Formula & System & Theory & Remark & Isotropic ¹⁴N hyperfine coupling a [MHz] & Axial ¹⁴N hyperfine coupling b (A∥ = a + 2b) [MHz] \\
\hline
AlN & Ag-for-Al substitution, charge -1, spin 1/2, about C3v symmetry, nucleus: N with 4 Al at 1.91 Å, 5.19 Å from the atom with the most spin & r2SCAN on HSE06 geometries & in a test radical the isotropic part was over 25% off the all-electron value & 7.54 & 1.54 \\